Crystal & System & Functional & net unpaired spin on all boron atoms combined [electrons] & net unpaired spin on all carbon atoms combined [electrons] & net unpaired spin on all nitrogen atoms combined [electrons] \\
\hline
c-BN & complex formed by a C atom occupying a B lattice site and a C atom occupying a N lattice site, q = +1, S = 1/2, approximate Cs symmetry & DD-PBE0 on HSE06 geometries & 0.15 & 0.30 & 0.54 \\